Computed values

[r2SCAN on r2SCAN+rVV10 geometries] (0001)-oriented wurtzite-phase ZnO, surface-hydroxylated to 5.6 bridging OH groups/nm², surface Zn atom (bonded to 3 O, and to I of the adsorbate; 1.4 Å below the adsorbate-free surface's top heavy atom) beside the adsorbed product of the step O-H* + SnI4 → O-SnI3* + HI, adsorption density 0.92 nm⁻² (remark: the slab has an unscreened polarization field; the product may have lower forms): net Bader charge of the zinc atom in the ground state = 1.19 e, Bader atomic charge q(Zn) in the core-hole final state, hole charge counted = 1.73 e